Computed values

[r2SCAN ΔSCF on r2SCAN+rVV10 geometries] pristine p(2×2)-reconstructed Si(100) with buckled dimers, surface Si atom (bonded to 3 Si, and to Ge of the adsorbate; 0.3 Å below the adsorbate-free surface's top heavy atom) beside reacted GeH4 (split into GeH3 (on Si) and H (on Si)), surface concentration Γ = 0.85 nm⁻² (remark: its lab check passed, but had no case like this; other products may be lower): BE(Si 2p3/2) relative to E_vac of the surface prior to adsorption (single-line experimental calibration) = 104.50 eV, Si 2p3/2 binding energy shift relative to the substrate peak = 0.26 eV, initial-state component of the Si 2p3/2 binding energy shift with respect to the substrate line = 0.19 eV, core-hole screening contribution to the Si 2p3/2 BE shift relative to the substrate signal = 0.07 eV
[PBEsol ΔSCF on r2SCAN+rVV10 geometries] dried amorphous SiO2 substrate with exposed, strained silicon sites and 1.4 × 10¹⁴ free OH groups per cm², surface Si atom (bonded to 3 O, and to O of the adsorbate; 1.3 Å below the adsorbate-free surface's top heavy atom) beside reacted AlMe2(OiPr) (inserted into a surface Si-O bond), surface concentration Γ = 0.69 nm⁻² (remark: its lab check passed, but had no case like this; one small patch, and a learned potential made the glass; the surface is metastable, as it has a lower form; other products may be lower): BE(Si 2p3/2) relative to E_vac of the surface prior to adsorption (single-line experimental calibration) = 109.14 eV, Si 2p3/2 binding energy shift relative to the substrate peak = 0.57 eV